Computed values

LDA run on SnGaKS4 (I-4), ε_biax = -0.75% in the (001) plane finished: strain energy per atom = 0.411 meV per atom, avg. in-plane stress (+ = tension) = -0.332 GPa
SCAN+rVV10 run on Ga4P3As (P3m1), +1% biaxial (11-20) strain at constant perpendicular cell length finished: strain energy per atom = 3.329 meV per atom, avg. in-plane stress (+ = tension) = 2.045 GPa
rSCAN run on MgAs2 (I4122), +1.8% shear strain between [110] and [001] finished: strain energy per atom = 0.655 meV per atom, shear stress σ_s = 0.483 GPa
r2SCAN run on BeCdSeTe (Pmm2), +1.5% uniaxial strain along [001], other dimensions held finished: strain energy per atom = 1.356 meV per atom, σ_uniaxial (tensile > 0) = 1.278 GPa
SevenNet-l3i5+D3(BJ) (machine-learned potential) run on ZnMg3S3Se (R3m), +1.5% biaxial strain in the (11-20) plane, other dimensions held finished: strain energy per atom = 4.226 meV per atom, avg. in-plane stress (+ = tension) = 1.958 GPa
PET-OMat-S (machine-learned potential) run on SnV2 (I4/mmm), ε_biax = -1% in the (100) plane finished: strain energy per atom = 2.251 meV per atom, avg. in-plane stress (+ = tension) = -2.265 GPa
MACE-MPA-0+D3(BJ) (machine-learned potential) run on stannite HgCu2GeS4 (I-42m), shear strain of +1.12% between the [001] and [110] directions finished: strain energy per atom = 0.220 meV per atom, shear stress σ_s = 0.319 GPa
SevenNet-0 (machine-learned potential) run on GaAu2BaGe (I-4m2), ε_biax = -0.75% in the (110) plane finished: strain energy per atom = 0.497 meV per atom, avg. in-plane stress (+ = tension) = -0.445 GPa
BLYP run on Hf2NaN3 (P-3m1), +1% biaxial (0001) strain at constant perpendicular cell length finished: strain energy per atom = 3.269 meV per atom, avg. in-plane stress (+ = tension) = 4.411 GPa
PBEsol run on ScRbTe2 (R-3m), uniaxial [1-100] strain of +0.5% finished: strain energy per atom = 0.112 meV per atom, σ_uniaxial (tensile > 0) = 0.219 GPa
r2SCAN run on SrBaAsI (R3m), ε_biax = +1.6% in the (11-20) plane finished: strain energy per atom = 3.251 meV per atom, avg. in-plane stress (+ = tension) = 0.813 GPa
PET-MAD-S 1.6+D3(BJ) (machine-learned potential) run on HfSrO3 (Cmcm), +2% biaxial (001) strain at constant perpendicular cell length finished: strain energy per atom = 12.80 meV per atom, avg. in-plane stress (+ = tension) = 7.335 GPa
PBEsol run on Cu2RbCs3P2 (Pm), -3.6% biaxial (100) strain at constant perpendicular cell length finished: strain energy per atom = 11.52 meV per atom, avg. in-plane stress (+ = tension) = -1.849 GPa
rigid-ion Morse (force field) run on SrSiO3 (Pm-3m), uniaxial [110] strain of -0.8% finished: strain energy per atom = 0.475 meV per atom, σ_uniaxial (tensile > 0) = -1.836 GPa
optB88-vdW run on Mg2SeTe (R-3m), uniaxial [1-100] strain of +1% finished: strain energy per atom = 0.656 meV per atom, σ_uniaxial (tensile > 0) = 0.859 GPa
PET-MAD-S 1.6 (machine-learned potential) run on zinc-blende CdS, shear strain of +1.5% between the [110] and [001] directions finished: strain energy per atom = 0.460 meV per atom, shear stress σ_s = 0.364 GPa